CaZnGe [P63/mmc], neutral Ca vacancy, 24-atom cell, from the pure elements by vdW-DF3-opt2 (remark: doubtful: it includes the strain energy of another functional's geometry) -> formation enthalpy 3.2 eV
RhIr6V [#123], neutral vanadium on the Ir site (next to 8 Ir, 2 Rh and 2 V), 32-site supercell, all Δμ = 0 relative to the elemental phases by HSE06 (remark: doubtful: it includes the strain energy of another functional's geometry) -> formation enthalpy -1.3 eV
SrAg2GaSn [Imm2], neutral Ag-on-Ga antisite, 25-atom cell, from the pure elements by r2SCAN -> formation enthalpy 0.6 eV
AlFe8 [#139], neutral H in an interstitial position (H_i), 27-atom supercell, Al-rich conditions by PBEsol -> formation enthalpy 0.0 eV
Ni2Cu2Ca3As4 [#164], neutral Cu on the As site (Cu_As) (4-fold site), 33-site supercell, all Δμ = 0 relative to the elemental phases by PET-OMat-S (machine-learned potential) -> formation enthalpy 2.3 eV
KP2BiSe6 [#4], neutral Se vacancy (V_Se) (site 6 of 6), 40-site supercell, all Δμ = 0 relative to the elemental phases by LDA (remark: doubtful: it includes the strain energy of another functional's geometry) -> formation enthalpy 1.0 eV
PbMn2I6 [C2/m], neutral I vacancy (next to 1 Mn and 2 Pb), 36-atom cell, from the pure elements by BEEF-vdW (remark: doubtful: it includes the strain energy of another functional's geometry) -> formation enthalpy 2.1 eV
SrB2PbO6 [#148], neutral Sr vacancy (V_Sr), 40-site supercell, all Δμ = 0 relative to the elemental phases by r2SCAN+rVV10 -> formation enthalpy 11.8 eV
Al3IrHf2 [#194], neutral Al vacancy (V_Al), 36-site supercell, all Δμ = 0 relative to the elemental phases by r2SCAN-L (remark: doubtful: it includes the strain energy of another functional's geometry) -> formation enthalpy 2.6 eV
Mn2RuC6N6 [P-31m], neutral N-on-C antisite, 30-atom cell, from the pure elements by PET-OMat-S (machine-learned potential) -> formation enthalpy 0.1 eV
GaMg3 [#59], neutral Ga vacancy (V_Ga), 32-atom supercell, Ga-rich conditions by LDA (remark: doubtful: it includes the strain energy of another functional's geometry) -> formation enthalpy 1.2 eV
Mo2RuVO10 [#75], neutral O vacancy (Vac_O) (next to 1 V), 28-site supercell, all Δμ = 0 relative to the elemental phases by OFR2 (remark: doubtful: it includes the strain energy of another functional's geometry) -> formation enthalpy 3.3 eV
CoIrSc2 [#225], neutral Co on the Ir site (Co_Ir), 32-site supercell, all Δμ = 0 relative to the elemental phases by r2SCAN -> formation enthalpy 1.9 eV
CrNb5 [#65], neutral Cr on the Nb site (Cr_Nb) (site 3 of 3), 24-atom supercell, Cr-rich conditions by HSE06 (remark: doubtful: it includes the strain energy of another functional's geometry) -> formation enthalpy 1.7 eV
AlRhIrMg [#216], neutral Ir on the Mg site (Ir_Mg), 32-site supercell, all Δμ = 0 relative to the elemental phases by HSE06 (remark: doubtful: it includes the strain energy of another functional's geometry) -> formation enthalpy 2.1 eV
AlPtMo5Ti [#25], neutral Al on the Ti site (Al_Ti), 32-site supercell, all Δμ = 0 relative to the elemental phases by SOGGA (remark: doubtful: it includes the strain energy of another functional's geometry) -> formation enthalpy 0.6 eV
TlCuF3 [I4/mcm], neutral Cu vacancy, 30-atom cell, from the pure elements by r2SCAN+SOC (remark: doubtful: it includes the strain energy of another functional's geometry) -> formation enthalpy 2.5 eV
ordered Hf0.25Zr0.75Bi [#59], neutral Zr vacancy (V_Zr) (next to 6 Bi, 1 Hf and 3 Zr), 32-site supercell, all Δμ = 0 relative to the elemental phases by BEEF-vdW (remark: doubtful: it includes the strain energy of another functional's geometry) -> formation enthalpy 2.0 eV
AlRh4La2Ge3 [#115], neutral native Al interstitial (Al_i), 30-site supercell, all Δμ = 0 relative to the elemental phases by OFR2 (remark: doubtful: it includes the strain energy of another functional's geometry) -> formation enthalpy 1.5 eV
In9Mg2Sr [#123], neutral In on the Mg site (In_Mg), 24-site supercell, all Δμ = 0 relative to the elemental phases by r2SCAN+D3(BJ)-ATM+SOC -> formation enthalpy 0.3 eV
ordered Cd0.75Zn0.25S [#6], neutral S vacancy (V_S) (site 3 of 8), 32-site supercell, all Δμ = 0 relative to the elemental phases by PBEsol -> formation enthalpy 2.9 eV
HfTa3C4 [Cmmm], neutral Ta-on-Hf antisite, 32-atom cell, from the pure elements by r2SCAN-L (remark: doubtful: it includes the strain energy of another functional's geometry) -> formation enthalpy 1.1 eV
SnAlCuSe4 [#74], neutral Se vacancy (V_Se) (next to 2 Al, 1 Cu and 1 Sn), 28-site supercell, all Δμ = 0 relative to the elemental phases by PBEsol -> formation enthalpy 1.7 eV
ordered In0.4Ga0.6As0.6Sb0.4 [#8], neutral In on the Ga site (In_Ga) (next to 3 As and 1 Sb), 30-site supercell, all Δμ = 0 relative to the elemental phases by PBEsol -> formation enthalpy 0.2 eV